Computed values

fluorinated m-HfO2(-111) at a coverage of 18.3 F atoms nm⁻², surface Hf atom (bonded to 3 O, 4 F and H; 2.2 Å below the adsorbate-free surface's top heavy atom) beside intact adsorbed SiH3(NiPr2), adsorbed at an areal density of 0.76/nm²
functional: PBEsol ΔSCF on r²SCAN+rVV10 geometries
remark: its lab check passed, but had no case like this; the surface is metastable, as it has a lower form; its calibration, in a metal, may not carry over; a bond of the surface opens; less sure, as electrons probably drifted into a level that the hole pulls down; less sure for a transition metal in a compound
binding energy Eb of the hafnium 4f7/2 level with respect to the vacuum level of the surface without adsorbates (calibrated to one measured line): 23.93 eV